Computed values

According to ωB97X-D3(BJ), gaseous MoO2Cl(OEt)⁺ (doublet, cation of: chloro(ethoxo)dioxomolybdenum) (remark: the ion is at best metastable) has a net atomic charge of molybdenum in the Hirshfeld scheme of 1.03 e, a stockholder (Hirshfeld) charge on each O atom attached solely to the central Mo of -0.23 e, a net atomic charge of chlorine in the Hirshfeld scheme of -0.04 e, a Hirshfeld group charge q(OEt) of 0.48 e, a Hirshfeld spin population on the Mo atom of -0.02 and an integrated spin density per monoatomic O ligand of the central Mo (Hirshfeld partitioning) of 0.03.
At the ωB97M-V//ωB97X-D3(BJ) level, the CF2Br⁺ + F + 2e⁻ channel in electron ionization of gaseous CF3Br shows a thermochemical threshold E_th(0 K) of 13.51 eV.
At the DFT-HSE06 level, Mg on the Si site in 4H-SiC (most stable geometry for each charge state) (remark: not checked against measurements) shows a (0/-1) thermodynamic transition level above the valence band edge of 0.78 eV, a pressure coefficient of the (0/-1) charge transition level with respect to the valence band edge of 1 meV/GPa and a ∂(E_CBM − ε(0/-1))/∂P of 1 meV/GPa.
According to DFT-r2SCAN, heavily zirconium-doped In2O3 (Ia-3) with 6.25% indium-site substitution (1.9×10²¹ cm⁻³) (neutral dopants periodically arranged on sites of symmetry 2 with 6-fold oxygen coordination, undoped lattice constants from r2SCAN, SOC omitted) (remark: not checked against measurements; another form is close in energy, and other methods may prefer it) has an ε_F − ε_c for the undoped host with a jellium background at matched electron concentration of 1.702 eV.